Simulation summary

| Crystal | Method | Calculated minimum direct energy gap [eV] | lab value |
|---|---|---|---|
| rocksalt calcium selenide | HSE06@PBE | 4.118 | smallest direct gap = 4.9 eV (NaCl type, single crystal, 2 K, direct gap at X point) |